Calculated properties

PBEsol gives tetragonal CoIn6 in P4/mmm, tetragonal (+2% uniaxial strain along [100], other dimensions held) an electronic density of states near the Fermi level (within about 0.2 eV) of 0.625 states/eV per atom, a strain energy of 2.893 meV per atom and a uniaxial stress σ (positive in tension) of 1.822 GPa. MS-PBEl predicts that rhombohedral TaNbV2C3 in R3m, rhombohedral has an electronic density of states near the Fermi level (within about 0.2 eV) of 0.524 states/eV per atom. r2SCAN predicts that Zr2AlB in R-3m has an electronic density of states near the Fermi level (within about 0.2 eV) of 0.542 states/eV per atom and an average band velocity magnitude at EF of 4.138 10⁵ m/s. AM05 gives cubic WMnFeZn in F-43m, cubic an electronic density of states near the Fermi level (within about 0.2 eV) of 0.910 states/eV per atom, an average band velocity magnitude at EF of 1.858 10⁵ m/s, a spin polarization near EF of -72.52 % and a maximum local spin moment of 0.589 Bohr magnetons. HSE06 gives trigonal MoZr2Se3Te3 in P3m1, trigonal an electronic density of states near the Fermi level (within about 0.2 eV) of 0.172 states/eV per atom. rVV10 predicts that trigonal Pt2ZnGe2 in P-3m1, trigonal (at 2 GPa) has an electronic density of states near the Fermi level (within about 0.2 eV) of 0.426 states/eV per atom. HSE06 predicts that YbGa2Al2 in I4/mmm has an electronic density of states near the Fermi level (within about 0.2 eV) of 0.193 states/eV per atom. PBEsol gives tetragonal FePt6Pd in P4/mmm, tetragonal an electronic density of states near the Fermi level (within about 0.2 eV) of 1.085 states/eV per atom, a spin polarization near EF of -8.05 %, a maximum local spin moment of 3.176 Bohr magnetons, a magneto-crystalline anisotropy energy (MAE) per volume (positive values favour an easy axis) of 1.139 MJ/m³ and a M_orb for the most magnetic atomic species of 0.099 Bohr magnetons.